{"formula": "Pd9Mn4O26", "sg": "P2/m, no. 10", "xc": "r²SCAN+U", "remark": "the magnetic order is undecided", "total magnetic moment per atom [μB/atom]": 0.31}
{"formula": "BiCuRb2", "sg": "Cmcm, no. 63", "xc": "HSEsol", "total magnetic moment per atom [μB/atom]": 0.00}
{"formula": "Os3ScB4", "sg": "Pmmn, no. 59", "xc": "r2SCAN meta-GGA", "total magnetic moment per atom [μB/atom]": 0.00}
{"formula": "CoMnAs", "sg": "Pnma, no. 62", "xc": "r2SCAN meta-GGA", "total magnetic moment per atom [μB/atom]": 1.03}
{"formula": "V2LiBr2Cl4", "sg": "Pnn2, no. 34", "xc": "r2SCAN meta-GGA", "total magnetic moment per atom [μB/atom]": 0.56}
{"formula": "CoS2O7", "sg": "C2, no. 5", "xc": "r²SCAN+U", "remark": "the magnetic order is undecided", "total magnetic moment per atom [μB/atom]": 0.30}
{"formula": "CsIn3As2Te2", "sg": "I-4m2", "xc": "r²SCAN+rVV10", "total magnetic moment per atom [μB/atom]": 0.00}
{"formula": "PtNi2Mn", "sg": "P4/mmm, no. 123", "xc": "DFT (PBE)", "total magnetic moment per atom [μB/atom]": 1.23}
{"formula": "CoFeSi", "sg": "P3m1, no. 156", "xc": "r²SCAN+rVV10", "total magnetic moment per atom [μB/atom]": 1.00}
{"formula": "Ti2RhH2", "sg": "I4/mmm", "xc": "r²SCAN+D3", "total magnetic moment per atom [μB/atom]": 0.12}
{"formula": "TcCoO3", "sg": "C2/c, no. 15", "xc": "r2SCAN meta-GGA", "total magnetic moment per atom [μB/atom]": 0.00}
{"formula": "PtSbTe", "sg": "P213, no. 198", "xc": "DFT (PBE)", "total magnetic moment per atom [μB/atom]": 0.00}
{"formula": "NiSiP4", "sg": "P2/m, no. 10", "xc": "r2SCAN meta-GGA", "total magnetic moment per atom [μB/atom]": 0.00}
{"formula": "CuNbS3", "sg": "Pnma", "xc": "r²SCAN+rVV10", "total magnetic moment per atom [μB/atom]": 0.00}
{"formula": "GaIrRe2", "sg": "Cmcm, no. 63", "xc": "r2SCAN meta-GGA", "total magnetic moment per atom [μB/atom]": 0.00}
{"formula": "CeLi2I6", "sg": "P-31m, no. 162", "xc": "r²SCAN+rVV10", "total magnetic moment per atom [μB/atom]": 0.00}
{"formula": "Fe3CoB2", "sg": "Fmm2", "xc": "r2SCAN meta-GGA", "total magnetic moment per atom [μB/atom]": 1.40}
{"formula": "Mn11O16", "sg": "P2, no. 3", "xc": "r²SCAN+U", "total magnetic moment per atom [μB/atom]": 0.93}
{"formula": "AuLa2NBr2", "sg": "Ibam, no. 72", "xc": "r2SCAN meta-GGA", "total magnetic moment per atom [μB/atom]": 0.00}
{"formula": "VCrPb2O6", "sg": "P21/m, no. 11", "xc": "r²SCAN+U", "total magnetic moment per atom [μB/atom]": 0.30}
{"formula": "Ti6YCl16", "sg": "P2/m, no. 10", "xc": "r²SCAN+rVV10", "remark": "the magnetic order is undecided", "total magnetic moment per atom [μB/atom]": 0.00}
{"formula": "CsLiBeTe2", "sg": "Cmme", "xc": "r²SCAN+rVV10", "total magnetic moment per atom [μB/atom]": 0.00}
{"formula": "Al3PtNi", "sg": "P3m1, no. 156", "xc": "r2SCAN meta-GGA", "total magnetic moment per atom [μB/atom]": 0.00}
{"formula": "MnCa4O5", "sg": "P4/nmm, no. 129", "xc": "r²SCAN+U", "total magnetic moment per atom [μB/atom]": 0.00}